Calculations on a nitrogen–vacancy defect pair (Nᵢ–v_Al) in Al₅W (P6₃22, #182) (vacancy on the 2b Al site, in a hole beside the vacant site) with DFT-r2SCAN (remark: not checked against measurements; probably only metastable against splitting into two defects) yield an E_f − E_f,min for N sites, Al-rich limit bounded by zero native defect formation energy of 2.28 eV, an E_f − E_f,min for N sites, W-rich limit bounded by zero native defect formation energy of 1.75 eV and a formation energy relative to the most stable N site, at the midpoint of the chemical potential range of 2.01 eV.